DFT results

When Zn6S3Se2Te (space group #156) (under biaxial strain of -0.75% in the (0001) plane) is calculated with PBEsol, the lowest q = 0 optical phonon frequency ν_opt (minus sign if imaginary) is 30.53 cm-1.

When GeSiO4 (space group Cmmm) (at 4 GPa) is calculated with r²SCAN, the lowest q = 0 optical phonon frequency ν_opt (minus sign if imaginary) is 190.6 cm-1, the mean κ_lat (T = 300 K) is 61.90 W m⁻¹ K⁻¹ and the average κL at 300 K (isotopically pure) is 65.31 W m⁻¹ K⁻¹.

We ran PET-OMat-S (machine-learned potential) on FeNiCu2 (space group #99) and found that its lowest q = 0 optical phonon frequency ν_opt (minus sign if imaginary) is 132.4 cm-1.

We ran HSE06 on monoclinic indium tantalate (under biaxial strain of -1% in the (001) plane) and found that its lowest q = 0 optical phonon frequency ν_opt (minus sign if imaginary) is 110.8 cm-1.

When CrB-type scandium monosilicide (uniaxial [010] strain of -3%) is calculated with GAM, the lowest q = 0 optical phonon frequency ν_opt (minus sign if imaginary) is 232.2 cm-1.

We ran r²SCAN on RbLiGeF6 (space group P312) and found that its lowest q = 0 optical phonon frequency ν_opt (minus sign if imaginary) is 66.16 cm-1, its average high-frequency dielectric constant is 1.866, its n∞ (orientational average) is 1.366 and its refractive index difference ne − no is -0.003.

We ran HSE06 on GaGeSb2 (space group #166) and found that its lowest q = 0 optical phonon frequency ν_opt (minus sign if imaginary) is 84.39 cm-1.

When YTi2Rh3 (space group #123) is calculated with PBEsol, the lowest q = 0 optical phonon frequency ν_opt (minus sign if imaginary) is 72.57 cm-1.

We ran PBEsol on Mg4ZnCd3Ga4 (space group P-43m) and found that its lowest q = 0 optical phonon frequency ν_opt (minus sign if imaginary) is 53.58 cm-1.

When Al3VO4Cl4 (space group #42) (lattice fixed to that of Sc3VO4Cl4) is calculated with MACE-MPA-0+D3(BJ) (machine-learned potential), the lowest q = 0 optical phonon frequency ν_opt (minus sign if imaginary) is 74.27 cm-1.

We ran r²SCAN on CsRb2Na3Sb2 (space group #166) and found that its lowest q = 0 optical phonon frequency ν_opt (minus sign if imaginary) is -27.38 cm-1.

When YSbO4 (space group #14) is calculated with MACE-MPA-0 (machine-learned potential), the lowest q = 0 optical phonon frequency ν_opt (minus sign if imaginary) is 81.65 cm-1.

We ran HSE06 on Zr2Ni2Sn (space group Cmmm) (+1.5% biaxial strain in the (010) plane) and found that its lowest q = 0 optical phonon frequency ν_opt (minus sign if imaginary) is 86.34 cm-1.

We ran r²SCAN on AgIn2PSe2 (space group #119) (under biaxial strain of +0.5% in the (001) plane) and found that its lowest q = 0 optical phonon frequency ν_opt (minus sign if imaginary) is 30.30 cm-1.

We ran PBEsol on Zr3MoRu2 (space group P4/mmm) and found that its lowest q = 0 optical phonon frequency ν_opt (minus sign if imaginary) is 86.13 cm-1.

When SnNi3Ge2 (space group #191) is calculated with PET-OMat-S (machine-learned potential), the lowest q = 0 optical phonon frequency ν_opt (minus sign if imaginary) is 103.1 cm-1.

We ran PET-OMat-S (machine-learned potential) on Ti2InC MAX phase and found that its lowest q = 0 optical phonon frequency ν_opt (minus sign if imaginary) is 61.99 cm-1.

When W4S5Se3 (space group P3m1) is calculated with CHGNet 0.3.0+D3(BJ) (machine-learned potential), the lowest q = 0 optical phonon frequency ν_opt (minus sign if imaginary) is 11.55 cm-1.

We ran SevenNet-0 (machine-learned potential) on Ba3HgN2O (space group #123) and found that its lowest q = 0 optical phonon frequency ν_opt (minus sign if imaginary) is -45.94 cm-1.

We ran HSEsol on Pt2Al3 (space group #139) and found that its lowest q = 0 optical phonon frequency ν_opt (minus sign if imaginary) is 80.85 cm-1.

When Ta2Hf2Ru (space group #139) is calculated with r²SCAN, the lowest q = 0 optical phonon frequency ν_opt (minus sign if imaginary) is 78.79 cm-1.

When Hg2MgSeTe2 (space group Cm) is calculated with PBEsol, the lowest q = 0 optical phonon frequency ν_opt (minus sign if imaginary) is 22.79 cm-1, the mean κ_lat (T = 300 K) is 0.961 W m⁻¹ K⁻¹ and the average κL at 300 K (isotopically pure) is 0.962 W m⁻¹ K⁻¹.

We ran LDA on Li2BaCaP2 (space group #164) and found that its lowest q = 0 optical phonon frequency ν_opt (minus sign if imaginary) is 83.06 cm-1.

We ran HSE12s on LaLiSTe (space group #166) (under biaxial strain of +1.5% in the (10-10) plane) and found that its lowest q = 0 optical phonon frequency ν_opt (minus sign if imaginary) is 53.14 cm-1.

We ran r²SCAN on CsKS (space group #166) (lattice fixed to that of CsKSe) and found that its lowest q = 0 optical phonon frequency ν_opt (minus sign if imaginary) is 42.44 cm-1, its average high-frequency dielectric constant is 3.031, its n∞ (orientational average) is 1.741 and its refractive index difference ne − no is -0.025.

We ran HISS on VNi (space group #65) (remark: doubtful: it relaxed to a cell whose proportions differ from the given one's by over 8%) and found that its lowest q = 0 optical phonon frequency ν_opt (minus sign if imaginary) is -70.42 cm-1.

We ran r2SCAN+rVV10 on CaReBr5Cl (space group #1) (remark: not the ground state) and found that its lowest q = 0 optical phonon frequency ν_opt (minus sign if imaginary) is 28.51 cm-1.

We ran PBEsol on InB3P3Sb (space group #156) and found that its lowest q = 0 optical phonon frequency ν_opt (minus sign if imaginary) is 54.99 cm-1.

We ran PET-MAD-S 1.6 (machine-learned potential) on Al3PAs2 (space group #186) and found that its lowest q = 0 optical phonon frequency ν_opt (minus sign if imaginary) is 47.44 cm-1, its mean κ_lat (T = 300 K) is 58.03 W m⁻¹ K⁻¹, its κL perpendicular to c at 300 K is 66.31 W m⁻¹ K⁻¹, its κL,c(300 K) is 41.49 W m⁻¹ K⁻¹ and its average κL at 300 K (isotopically pure) is 58.03 W m⁻¹ K⁻¹.

When TaTiPd2Cu2Al2 (space group P-4m2) is calculated with PBEsol, the lowest q = 0 optical phonon frequency ν_opt (minus sign if imaginary) is 41.10 cm-1, the e-ph resistivity at 300 K (I ∥ ab) is 36.75 μΩ cm, the phonon resistivity ρph parallel to c at T = 300 K is 38.32 μΩ cm, the λe-ph is 0.365 and the electron mean free path at 300 K is 5.326 nm.

When NaIn2GaCl4 (space group P2/m) is calculated with PBEsol, the lowest q = 0 optical phonon frequency ν_opt (minus sign if imaginary) is -36.23 cm-1.

When Nb5Ni (space group Cmmm) (at 5 GPa) is calculated with PBEsol, the lowest q = 0 optical phonon frequency ν_opt (minus sign if imaginary) is 107.5 cm-1.